Calculated properties

## Na₄BaCl₆ (space group Cmcm, orthorhombic)
r²SCAN results
r2SCAN gap without the coupling: 5.52 eV

## Li2YInS4 (space group P2/m)
r²SCAN results
r2SCAN gap without the coupling: 1.77 eV

## Ta₂W₂O₁₁ (space group R3̄m, rhombohedral)
r²SCAN results
r2SCAN gap without the coupling: 3.37 eV

## Rb2Mo2O7 (space group P-1)
r²SCAN results
r2SCAN gap without the coupling: 3.87 eV

## thallium hafnium bromide (Tl₂HfBr₆) (space group R3̄, rhombohedral)
r²SCAN results
r2SCAN gap without the coupling: 3.38 eV

## TlGeICl₂ (space group Cm, monoclinic)
r²SCAN results
r2SCAN gap without the coupling: 0.83 eV

## K2NiH6 (space group Fm-3m)
r²SCAN results
r2SCAN gap without the coupling: 3.75 eV

## FrPaBr₆ (space group R3̄m, rhombohedral)
r²SCAN results
r2SCAN gap without the coupling: 2.18 eV